Computed values

Calculations on the reaction Hf(HCOO)3* + F* + HCOOH(g) → Hf(HCOO)4* + HF(g) at a top Hf atom (originally bonded to 6 F) on amorphous form of HfOF2 (1.39 nm² slab cell) with HSE06-D3(BJ)//r2SCAN+rVV10 (remark: not checked against measurements; one site of one small amorphous model) yield a reaction energy of the ligand's uptake of 0.06 eV.
With HSE06-D3(BJ)//r2SCAN+rVV10, we obtain for the reaction Zr(C2H5)2* + F* + Zn(C2H5)2(g) → Zr(C2H5)3* + ZnF(C2H5)(g) at a top Zr atom (originally bonded to 6 F) on amorphous form of ZrF4 (1.39 nm² slab cell) (remark: not checked against measurements; one site of one small amorphous model) a reaction energy of the ligand's uptake of 1.51 eV.